Calculated properties

When Li2BaSnO4 (lithium barium tin oxide) in I-42m is calculated with TASK, the calculated bandgap is 4.39 eV. When Ba2CaTe3 (barium calcium telluride) in P-3m1 is calculated with LDA, the calculated bandgap is 1.16 eV.